According to DFT-r2SCAN, Ca2NiZn2 in #72 has a real relative permittivity (n² − k²) at 633 nm of -5.5 and an imaginary permittivity ε″ at 633 nm of 10. According to DFT-r2SCAN, Ca2CrN2 in C2/m has a Fermi-level DOS projected onto Ca 3d orbitals (per eV per Ca atom) of 0.11, a Fermi-level DOS projected onto Cr 3d orbitals (per eV per Cr atom) of 0.40 and a Fermi-level DOS projected onto N 2p orbitals (per eV per N atom) of 0.070. According to DFT-r2SCAN, AgTiO(AsO4) in #15 has a formation energy of -1.88 eV per atom. At the DFT-r2SCAN level, CaAgZn2Ga2 in #164 shows a number of 4d electrons per silver atom in filled states of 9.8, an Ag 4d-band center vs. EF (occupied states) of -5.32 eV, a number of 3d electrons per zinc atom in filled states of 10, a Zn 3d-band center vs. EF (occupied states) of -7.74 eV, a number of 4s electrons per gallium atom in filled states of 1.6 and a Ga 4s-band center vs. EF (occupied states) of -6.43 eV.